First-principles data

Calculations on YPu2F8 (space group C2/m) with r2SCAN+U yield a saturation magnetization of 0.69 T and a degree of spin polarisation at the Fermi energy of 100 %.
Calculations on tetragonal ZnAg₂Sr₅ (space group I4/mcm) with DFT (r2SCAN) yield a saturation magnetization of 0.002 T and a degree of spin polarisation at the Fermi energy of -5 %.
With DFT (r2SCAN), we obtain for tetragonal RhMn₂Cr (space group P4/mmm) a saturation magnetization of 0.97 T and a degree of spin polarisation at the Fermi energy of 37 %.
With DFT (r2SCAN), we obtain for orthorhombic EuLa₂H₈ (space group Immm) a saturation magnetization of 0.62 T and a degree of spin polarisation at the Fermi energy of 97 %.
Calculations on orthorhombic NbCs₂Te₃ (space group Cmcm) with r2SCAN+rVV10 yield a saturation magnetization of 0.045 T.
Calculations on tetragonal Bi₄Ag₃ScBa₂ (space group P-4m2) with r2SCAN+rVV10 yield a saturation magnetization of 0.019 T and a degree of spin polarisation at the Fermi energy of 36 %.
Calculations on hexagonal Co₁₉Zr₅P₁₂ (space group P-62m) with DFT (r2SCAN) yield a saturation magnetization of 0.33 T and a degree of spin polarisation at the Fermi energy of 46 %.
Calculations on CaLa6Zn2 (space group C2/m) with DFT (r2SCAN) yield a saturation magnetization of 0.018 T and a degree of spin polarisation at the Fermi energy of 4 %.